{"compound": "SrNi2Ge2", "space_group": "No. 139", "method": "HSE06 hybrid DFT", "ΔHf [eV/atom]": -0.5}
{"compound": "MoFeIr2", "space_group": "P4/mmm", "system": "+2.4% uniaxial strain along [001], other dimensions held", "method": "DFT (PBEsol)", "DOS within ~0.2 eV of EF [states/eV per atom]": 0.757, "mean carrier speed at the Fermi energy [10⁵ m/s]": 3.975, "E_strain [meV atom⁻¹]": 12.85, "σ (uniaxial, tension positive) [GPa]": 12.56}
{"compound": "V5C6", "space_group": "Cmmm", "method": "r2SCAN meta-GGA", "density ρ [g/cm^3]": 5.775, "average nearest-neighbor distance [Å]": 1.939, "cell parameter a [Å]": 3.483, "lattice parameter b [Å]": 19.50, "lattice constant c [Å]": 2.767, "average distance from the C site to its first coordination shell [Å]": 1.961}
{"compound": "BaMn2Sn2", "space_group": "No. 139", "method": "vdW-DF2", "remark": "doubtful: it includes the strain energy of another functional's geometry", "ΔHf [eV/atom]": -0.1}
{"compound": "IrSi2", "space_group": "Fm-3m", "method": "vdW-DF2", "calculated energy gap [eV]": 0.0}
{"compound": "Ca2ZnNSb", "space_group": "No. 11", "method": "SevenNet-0 (machine-learned potential)", "atomic volume [Å³/atom]": 22}
{"compound": "DyCu3B2", "space_group": "P6/mmm", "method": "HSE06 hybrid DFT", "spin polarization around the Fermi energy [%]": -47.94, "maximum spin magnetic moment on a single atom [Bohr magnetons]": 4.842}
{"compound": "In6P2AsSb3", "space_group": "P3m1", "method": "r2SCAN meta-GGA", "calculated energy gap [eV]": 0.0}
{"compound": "Ti2SiCrC4", "space_group": "No. 156", "method": "v2-sregTM", "magnetization M [μB/atom]": 0.2}
{"compound": "Ti6CoPt", "space_group": "No. 139", "system": "-1% (001) biaxial strain", "method": "HSE06 hybrid DFT", "E_strain [meV atom⁻¹]": 1.847, "⟨σ∥⟩ (tension positive) [GPa]": -1.626}
{"compound": "K2AgAuS2", "space_group": "No. 187", "method": "DFT (PBEsol)", "ΔHf [eV/atom]": -0.7}
{"compound": "PbHgZn2Te4", "space_group": "P3m1", "method": "r2SCAN+D3(BJ)", "remark": "doubtful: it includes the strain energy of another functional's geometry", "ΔHf [eV/atom]": -0.3}
{"compound": "Ta2Rh2In", "space_group": "I4/mmm", "method": "HSE12s", "calculated energy gap [eV]": 0.0}
{"compound": "ScHfTaO6", "space_group": "No. 163", "method": "DFT (PBEsol)", "conduction-band effective mass [m₀]": 1.12}
{"compound": "calcium oxide", "method": "DD-r2SCANH", "calculated energy gap [eV]": 6.5, "experiment": "band gap = 7.0 eV"}
{"compound": "GeTeSe", "space_group": "No. 164", "system": "in the PtTeSe lattice", "method": "r2SCAN+rVV10", "DOS within ~0.4 eV of EF [states/eV per atom]": 0.495}
{"compound": "Li2CaMgI6", "space_group": "No. 146", "method": "PBEsol+D3(BJ)", "atomic volume [Å³/atom]": 30}
{"compound": "FeTiAs", "space_group": "No. 189", "method": "SevenNet-0 (machine-learned potential)", "remark": "doubtful: it relaxed to a cell whose proportions differ from the given one's by over 8%", "atomic volume [Å³/atom]": 13}
{"compound": "GaAl4As5", "space_group": "No. 119", "method": "MACE-MPA-0 (machine-learned potential)", "Hill shear modulus [GPa]": 34.80, "Young's modulus (Voigt–Reuss–Hill average) [GPa]": 91.28, "Poisson's ratio (Voigt–Reuss–Hill average)": 0.312, "empirically estimated Vickers hardness [GPa]": 5.254, "polycrystalline longitudinal sound velocity [km/s]": 5.701, "transverse elastic wave velocity in the polycrystal [km/s]": 2.983}
{"compound": "Fe5Pt4Ni", "space_group": "Pmmm", "system": "+1.2% biaxial strain in the (001) plane", "method": "HSE06 hybrid DFT", "magnetization M [μB/atom]": 1.9}
{"compound": "Co4In3Ni3", "space_group": "P3m1", "system": "on the lattice of Co4Pd3Ni3", "method": "r2SCAN meta-GGA", "magnetization M [μB/atom]": 0.9}
{"compound": "In2Ge2Te7", "space_group": "No. 227", "method": "GAM", "remark": "doubtful: it includes the strain energy of another functional's geometry", "ΔHf [eV/atom]": 0.3}
{"compound": "Ta6Al7", "space_group": "R-3m", "system": "-3% uniaxial strain along [11-20], other dimensions held", "method": "r2SCAN meta-GGA", "DOS within ~0.4 eV of EF [states/eV per atom]": 0.548, "E_strain [meV atom⁻¹]": 15.74, "σ (uniaxial, tension positive) [GPa]": -10.89}
{"compound": "FeCo15Ni4", "space_group": "No. 123", "method": "r2SCAN meta-GGA", "atomic volume [Å³/atom]": 11}